H-covered InN(000-1), reaction Ga(C2H5)3(g) + H* → Ga(C2H5)2* + C2H6(g) (exchange with a surface group; the molecule's C atom bonds to the surface group's H atom, and the rest of the molecule stays on the surface) at a surface N atom, H on three top atoms in four, 1.30 nm² cell | r2SCAN+rVV10 | Bader charge of the reacting N atom at the transition state: -1.48 e | Bader charge of the reacting H atom at the transition state: 0.34 e | Bader charge of the reacting Ga atom at the transition state: 1.38 e | Bader charge of the reacting C atom at the transition state: -0.33 e
AlN (000-1) surface, H-covered, reaction GaCl(g) + H* → GaHCl* (insertion in a surface bond) at a surface N atom, H on three top atoms in four, 1.00 nm² cell | r2SCAN+rVV10 (remark: charges from the smooth valence density) | Bader charge of the reacting N atom at the transition state: -2.20 e | Bader charge of the reacting H atom at the transition state: -0.04 e | Bader charge of the reacting Ga atom at the transition state: 1.04 e